the reaction chain-C6* → CCCC* + C2* on Si-terminated MnP-type RhSi(011) (axes b < a < c), chain-C6: a chain of bare carbon atoms by rev-vdW-DF2 (remark: this method missed its lab check) → activation barrier relative to the adsorbed reactant 1.71 eV
SiHMe3 adsorbed on hydroxylated anatase TiO2(001), with 4.7 terminal OH per nm², molecular adsorption, coverage 0.78 nm⁻² by r²SCAN+rVV10 (remark: the real surface's reconstruction is left out) → q_ads (Bader, net) 0.03 e, adsorption-induced vacuum level shift -0.27 eV
SiH₃/NiSi(010) (Ni/Si-terminated, axis convention b < a < c) by rev-vdW-DF2 (remark: this method missed its lab check; a pose with a barely broken bond is lower; some starts fell apart, so it may be short-lived) → ΔE_form (ref. SiH₄(g) and H₂(g)) -0.88 eV
aqueous cleavage of the Si-O bond of C8H24O4Si4 (SMILES C[Si]1(C)O[Si](C)(C)O[Si:1](C)(C)[O:2][Si](C)(C)O1, between its mapped atoms) by OH⁻, extra explicit waters: 3, etchant: 1 M, mechanism: associative by r²SCAN-D4/SMD//B3LYP-D4 (remark: this method missed its lab check) → free energy of the pre-reaction complex with respect to the isolated reactants at 25 °C 31.1 kJ/mol, relative Gibbs energy of TS1 (Si-O formation, 25 °C, separated reactants taken as zero) 74.5 kJ/mol, relative Gibbs energy of the intermediate adduct (25 °C, separated reactants taken as zero) 67.6 kJ/mol, Gibbs free energy of TS2 (Si–O bond cleavage) relative to the separated reactants at 25 °C 87.3 kJ/mol, Gibbs free energy change from the separated reactants to the product complex at 25 °C 10.4 kJ/mol